Task: estimate the r2SCAN result for Nd3Ir4Sn13 (space group Pm-3n).
Answer: states at Fermi level with spin-orbit coupling 0.35 per eV per atom

Q: What does r2SCAN give for Ru2VGa (space group P4/mmm, No. 123)?
A: The electrons per atom (filled shells, Ru 4d) is 7.4, the band centre from the Fermi level (filled shells, Ru 4d) is -3.12 eV, the electrons per atom (filled shells, V 3d) is 3.7, the band centre from the Fermi level (filled shells, V 3d) is -3.07 eV, the electrons per atom (filled shells, Ga 4s) is 1.0 and the band centre from the Fermi level (filled shells, Ga 4s) is -7.96 eV.

Q: What does r2SCAN+U+rVV10 shifted to the HSE06 gap give for RbCo2SnCl8 (space group R-3)?
A: The refractive index at 589 nm (across c) is 2.07 and the refractive index at 589 nm (along c) is 2.10.

Task: estimate the r2SCAN+rVV10 result for PdAsS (space group Pbcn, No. 60).
Answer: mean electron mass 1.80 m_e

Task: estimate the r2SCAN+rVV10 result for TlSnAsTe3 (space group P21/m).
Answer: states at the Fermi level per eV per atom of its element (Tl 6s) 0.033, states at the Fermi level per eV per atom of its element (Tl 6p) 0.039, states at the Fermi level per eV per atom of its element (Sn 5s) 0.12, states at the Fermi level per eV per atom of its element (Sn 5p) 0.017, states at the Fermi level per eV per atom of its element (As 4s) 0.010 and states at the Fermi level per eV per atom of its element (As 4p) 0.060

Task: estimate the r2SCAN+rVV10 result for TlYMgBr6 (space group P-31c).
Answer: energy above hull 35 meV/atom, cohesive energy 3.65 eV/atom, density 4.37 g/cm³ and formation energy with spin-orbit coupling -1.691 eV/atom

Q: What does r2SCAN give for YNi4P2 (space group R-3m, No. 166)?
A: The colour CIELAB (L*) is 74, the colour CIELAB (a*) is 1, the colour CIELAB (b*) is 8 and the colour CIELAB (C*) is 8.

Task: estimate the r2SCAN result for Y2Ag3Sn (space group Fmmm, No. 69).
Answer: field gradient Vzz (Sn) 8.07 ×10²¹ V/m² and field gradient's asymmetry (Sn) 0.22